Calculated properties

Task: estimate the Ziman's formula (on r²SCAN's electron-phonon coupling, with PBEsol's spin-orbit correction) result for FeB-type HfSi in Pnma, No. 62.
Answer: relative increase in electron-phonon resistivity with temperature at 300 K in r²SCAN (spin-orbit correction included, if any) 0.390 % per K

Task: estimate the Ziman's formula (on r²SCAN's electron-phonon coupling, with PBEsol's spin-orbit correction) result for B2 Hf1 Ni2 in I4/mmm, No. 139.
Answer: relative increase in electron-phonon resistivity with temperature at 300 K in r²SCAN (spin-orbit correction included, if any) 0.451 % per K

Task: estimate the Ziman's formula (on r²SCAN's electron-phonon coupling, with PBEsol's spin-orbit correction) result for Pb5 Te6 in C2/m, No. 12.
Answer: relative increase in electron-phonon resistivity with temperature at 300 K in r²SCAN (spin-orbit correction included, if any) 0.337 % per K

Task: estimate the Ziman's formula (on r²SCAN's electron-phonon coupling, with PBEsol's spin-orbit correction) result for CaPtCd in Pnma.
Answer: relative increase in electron-phonon resistivity with temperature at 300 K in r²SCAN (spin-orbit correction included, if any) 0.348 % per K

Q: What does Ziman's formula (on r²SCAN's electron-phonon coupling, with PBEsol's spin-orbit correction) give for Bi1 Nb1 Ti2 in P4/mmm, No. 123?
A: The relative increase in electron-phonon resistivity with temperature at 300 K in r²SCAN (spin-orbit correction included, if any) is 0.373 % per K.

Task: estimate the Ziman's formula (on r²SCAN's electron-phonon coupling, with PBEsol's spin-orbit correction) result for Sb1 Sc2 Sn1 in Cmcm, No. 63.
Answer: relative increase in electron-phonon resistivity with temperature at 300 K in r²SCAN (spin-orbit correction included, if any) 0.359 % per K

Task: estimate the Ziman's formula (on r²SCAN's electron-phonon coupling, with PBEsol's spin-orbit correction) result for B3 Ti1 W1 in Cmcm, No. 63 (spin-orbit: if heavy).
Answer: relative increase in electron-phonon resistivity with temperature at 300 K in r²SCAN (spin-orbit correction included, if any) 0.453 % per K

Task: estimate the Ziman's formula (on r²SCAN's electron-phonon coupling, with PBEsol's spin-orbit correction) result for Hf2Ti3C4 in C2/m.
Answer: relative increase in electron-phonon resistivity with temperature at 300 K in r²SCAN (spin-orbit correction included, if any) 0.498 % per K

Q: What does Ziman's formula (on r²SCAN's electron-phonon coupling, with PBEsol's spin-orbit correction) give for Au4 Mg1 Sc3 in R-3m, No. 166?
A: The relative increase in electron-phonon resistivity with temperature at 300 K in r²SCAN (spin-orbit correction included, if any) is 0.341 % per K.

Task: estimate the Ziman's formula (on r²SCAN's electron-phonon coupling, with PBEsol's spin-orbit correction) result for C3 Hf2 Nb1 in Immm, No. 71 (spin-orbit: if heavy).
Answer: relative increase in electron-phonon resistivity with temperature at 300 K in r²SCAN (spin-orbit correction included, if any) 0.452 % per K

Task: estimate the Ziman's formula (on r²SCAN's electron-phonon coupling, with PBEsol's spin-orbit correction) result for Zr3SbN in Cmcm.
Answer: relative increase in electron-phonon resistivity with temperature at 300 K in r²SCAN (spin-orbit correction included, if any) 0.380 % per K

Task: estimate the Ziman's formula (on r²SCAN's electron-phonon coupling, with PBEsol's spin-orbit correction) result for C1 Re2 in P6_3/mmc, No. 194.
Answer: relative increase in electron-phonon resistivity with temperature at 300 K in r²SCAN (spin-orbit correction included, if any) 0.436 % per K